{"formula": "Al substituting for Ni at the Σ5 (310)[001] symmetric tilt grain boundary in NiAl with the CsCl structure", "case": "substituting on the most open Ni site, one antisite atom per 0.78 nm²", "xc": "DFT-r2SCAN", "remark": "not checked against measurements", "energy change on moving the solute from a substitutional site in bulk NiAl to the segregation site [eV]": -0.70}
{"formula": "180° (010) wall between ferroelectric domains of Pca21 orthorhombic HfO2", "case": "with the tetragonal pattern reversed and the polar layers shifted by half a cell, at +2% biaxial strain across the polar axis", "xc": "DFT-r2SCAN", "remark": "not checked against measurements", "areal energy density of the domain wall [mJ/m²]": 322.6, "barrier for the whole wall to move one step, with oxygen staying in its cation tetrahedron [mJ/m²]": 245.2, "change in polarization across the wall, with oxygen staying in its cation tetrahedron [μC cm⁻²]": 87.5}
{"formula": "clean 2×1-reconstructed Si(001) surface with one P impurity just beneath the reaction site", "case": "reaction PH3(g) → PH2* + H* (dissociative adsorption) at the two atoms of one dimer (bare Si and bare Si), 2.36 nm² surface cell", "xc": "r2SCAN+rVV10", "remark": "the adsorbed state is at another site", "zero-point vibrational contribution to the activation energy out of the adsorbed precursor state [eV]": -0.08, "zero-point vibrational energy (ZPVE) correction to the adsorption energy of the reactant before it reacts [eV]": 0.09}
{"formula": "H adatom on the Ru(0001) surface with an initial H areal density of 13.8 nm⁻²", "case": "surface cell area 1.02 nm²", "xc": "rev-vdW-DF2", "net QTAIM charge on the adsorbate [e]": -0.23, "adsorption-induced work function change [eV]": -0.02, "largest harmonic frequency of the adsorbed species [cm⁻¹]": 1139}
{"formula": "polar orthorhombic (Pca21) HfO2 with Ba on 3.12% of the cation sites and compensating vacancies on 1.56% of the O sites", "case": "on a (111) polar-phase template at -1% epitaxial strain, in its own energetically favored orientation, one Hf31BaO63 quasirandom configuration", "xc": "r2SCAN+rVV10", "remark": "not checked against measurements", "total energy relative to the ferroelectric orthorhombic (Pca2_1) film [meV per formula unit]": 0.0}
{"formula": "the gas-phase reaction TiBr4 + NH3 → TiBr3(NH2) + HBr", "xc": "transition-state theory on ωB97M-V//PBE0-D3(BJ)", "remark": "not checked against measurements; the barrier from the reactants' complex may be much higher", "log10 of the pseudo-first-order rate coefficient (s⁻¹) at 200 °C under 100 Pa of the co-reactant": -5.8, "log10 of the pseudo-first-order rate coefficient (s⁻¹) at 300 °C under 100 Pa of the co-reactant": -4.2, "log10 of the pseudo-first-order rate coefficient (s⁻¹) at 400 °C under 100 Pa of the co-reactant": -3.0}
{"formula": "α-cristobalite SiO2(101) surface with 4.9 single silanol groups per nm²", "case": "O atom (in Cl3GeH2HfO3; bonded to Ge and Hf) of the adsorbed product of the step Ge-O-H* + HfCl4 → Ge-O-HfCl3* + HCl (earlier: GeCl4 binds at O-H and loses Cl as HCl, then H2O replaces the grafted group's Cl with OH, releasing HCl (three times)), areal coverage of 0.61 per square nanometer", "xc": "r2SCAN ΔSCF on r2SCAN+rVV10 geometries", "remark": "its lab check passed, but had no case like this; the product may have lower forms", "O 1s core-electron binding energy (CEBE) from the adsorbate-free substrate's vacuum level on a scale anchored to one measured line [eV]": 536.97, "O 1s binding energy shift relative to the substrate peak [eV]": -1.00, "O 1s XPS shift due to initial-state effects, measured from the substrate's own peak [eV]": -0.14, "O 1s XPS shift due to final-state effects, measured from the substrate's own peak [eV]": -0.86}
{"formula": "bismuth adatom on a free-standing trigonal-prismatic (2H) MoS2 monolayer", "xc": "rev-vdW-DF2", "remark": "such values missed their lab check", "ε(+1/0) − Ev [eV]": 0.63, "Ec − ε(+1/0) [eV]": 1.10, "vacuum-referenced (+1/0) charge transition level [eV]": -5.53, "ε(0/−1) − Ev [eV]": 1.78, "Ec − ε(0/−1) [eV]": -0.05, "vacuum-referenced (0/-1) charge transition level [eV]": -4.38}
{"formula": "two-atom system of uncharged Co and As in free space", "case": "head-on impact, CM-frame energies, lowest electronic state obtained", "xc": "scalar-relativistic LDA", "remark": "not checked against measurements", "r_min at 1000 eV [Å]": 0.554, "r_min at 3000 eV [Å]": 0.3889}
{"formula": "sinoite (N2OSi2)", "case": "point defect Zn_Si, charge -1, spin 1/2, about C1 symmetry, nucleus: Si with 1 O at 1.62 Å and 3 N at 1.71 to 1.73 Å, 1.73 Å from the atom with the most spin, the lower in isotropic coupling's size of 2 such", "xc": "r2SCAN on HSE06 geometries", "remark": "the isotropic part lacks core polarization", "isotropic ²⁹Si hyperfine parameter A_iso [MHz]": 26.3, "anisotropic ²⁹Si hyperfine constant b (A∥ = a + 2b) [MHz]": 0.29}
{"formula": "gas-phase dissociative ionization e⁻ + BCl3(SMe2) → BCl3 + Me2S⁺ + 2 e⁻", "xc": "r2SCAN-D4//ωB97X-D3(BJ)", "remark": "not checked against measurements", "thermochemical onset at 0 K [eV]": 9.06}
{"formula": "two-atom system of uncharged Sc and Ni in free space", "case": "pair energy minus the sum of the isolated-atom energies, lowest state found", "xc": "scalar-relativistic CCSD(T)", "remark": "not checked against measurements", "V(r = 0.25 Å) [eV]": 6664.1, "V(r = 0.3 Å) [eV]": 4269.3, "V(r = 0.35 Å) [eV]": 2876.6, "V(r = 0.4 Å) [eV]": 2032.6, "V(r = 0.45 Å) [eV]": 1484.2, "V(r = 0.5 Å) [eV]": 1073.2}
{"formula": "wurtzite AlN", "case": "point defect Si_Al, N↑ − N↓ equivalent to 1 μB at q = 0 and 0 μB at q = -1", "xc": "DFT-HSE06", "remark": "one charge is never the lowest (negative U)", "ε(0/−1) − Ev [eV]": 5.38, "Ec − ε(0/−1) [eV]": 0.22}
{"formula": "pristine bixbyite-type Y2O3(111)", "case": "surface O atom (bonded to 3 Y; 0.3 Å below the surface's top heavy atom; one of 12 alike)", "xc": "r2SCAN on r2SCAN+rVV10 geometries", "ground-state q_Bader(O) [e]": -1.45, "O Bader charge (core-hole state, incl. hole charge) [e]": -0.85, "spread of initial-state O 1s binding-energy shifts over like sites (maximum minus minimum) [eV]": 0.52}
{"formula": "the aqueous conversion of [Cd(C6H5O7)(H2O)5]⁻ (capped trigonal prismatic, singlet, ligand bound by 1 alcohol OH and 1 carboxyl O, protonated at coordinated alcohol O) to [Cd(C6H5O7)(H2O)3]⁻ (octahedral, singlet, ligand bound by 1 alcohol OH and 2 carboxyl O, protonated at coordinated alcohol O)", "case": "balanced by liquid water; ligand, in any protonation state: citrate", "xc": "ωB97M-V/SMD//B3LYP-D4 with no outer waters", "remark": "not checked against measurements", "standard free energy change ΔG° at 25 °C [kJ/mol]": -12.5}
{"formula": "two-atom system of uncharged Nb and Pd in free space", "case": "pair energy minus the sum of the isolated-atom energies, lowest state found", "xc": "scalar-relativistic LDA", "remark": "not checked against measurements", "V(r = 2.2 Å) [eV]": -3.913}